DFT-PBEsol gives antiperovskite Ca3GeN a polycrystalline Poisson's ratio ν (Hill average) of 0.224, a polycrystalline P-wave velocity of 5.993 km s⁻¹, an isotropic aggregate VS of 3.574 km s⁻¹ and a ΘD (elastic) of 423.6 K.